DFT results

Crystal	Space group	Functional	Result
vanadium chromium silicide V12CrSi3	Pmmm	r2SCAN	orbital-resolved DOS at EF for V 3d (eV⁻¹ per V atom) 1.10; orbital-resolved DOS at EF for Cr 3d (eV⁻¹ per Cr atom) 0.44; orbital-resolved DOS at EF for Si 3p (eV⁻¹ per Si atom) 0.12
Sr2EuSbO6	P21/c	r2SCAN	NV (300 K) 6.7e+19 cm⁻³; VB1–VB2 splitting in the spin channel of the VBM 0.01 eV; ΔE to VB top of opposite spin 0.83 eV
Mg3RhPd2In3	P-62m	r2SCAN	shear modulus of elasticity 28.7 GPa; Young's modulus E 77.6 GPa; Poisson coefficient 0.35; crystal density 7.32 g cm⁻³; K 80.6 GPa; Ranganathan–Ostoja-Starzewski anisotropy index 1.2
Ti-Fe-Pt-Al compound TiFePtAl	F-43m	r2SCAN	imaginary part of the interband dielectric function at 3 eV 19; imaginary part of the interband dielectric function at 5 eV 8.3
BiVO4 (bismuth orthovanadate)	C2	r²SCAN with spin–orbit coupling	VB spin splitting 8 meV; magnitude of the conduction-band spin splitting 340 meV
ScSi4B18C	C2/m	r2SCAN	single-crystal elastic constant C46 8.1 GPa
Cu6GeWSe8	P63mc	r2SCAN	occupied W 5d band centre relative to the VBM -3.97 eV; 4p orbital population per Se atom (occupied states) 4.6; occupied Se 4p band centre relative to the VBM -3.76 eV
BePo (beryllium polonide)	P63mc	r²SCAN with spin–orbit coupling	VB spin splitting 0.00 meV; magnitude of the conduction-band spin splitting 3 meV
La-In-Ga-Sn compound LaInGaSn	Pmmm	r2SCAN	Bader partial charge averaged over La sites 1.28 e; Bader partial charge averaged over In sites -0.22 e; Bader partial charge averaged over Ga sites -0.45 e; Bader partial charge averaged over Sn sites -0.60 e
K3ScPu2O9	P-3m1	r2SCAN	Pu-site μ_spin magnitude (incl. SOC) 1.83 Bohr magnetons
La-Pt-Au-Sn compound La2Pt4AuSn3	P-4m2	r2SCAN	volume per atom 22 Å³ per atom
potassium lead manganese bromide KPbMnBr5	C2/c	r²SCAN+U+rVV10	computed energy band gap 3.6 eV
Ca-Mg-In compound Ca2MgIn6	P6/mmm	r2SCAN	volume per atom 26 Å³ per atom
HfBiSbO6	P-31c	r2SCAN	computed Eg^dir 2.72 eV; computed electronic band gap Eg with SOC included 2.41 eV
yttrium indium sulfide YInS3	R-3	r2SCAN	electron DOS effective mass 3.9 m_0; Nc at room temperature 1.9e+20 cm⁻³; gap to the next-higher conduction band 0.36 eV; valence-band hole effective mass 1.2 m_0; hole density-of-states effective mass 7.0 m_0; NV (300 K) 4.7e+20 cm⁻³
RbAlN4H8	P4/n	r²SCAN+rVV10	splitting of the top two valence bands 0.00 eV